With EAM (force field), we obtain for Pd4AgAu2 [C2] (C2 ordering) a volume of 15.6 Å³ per atom.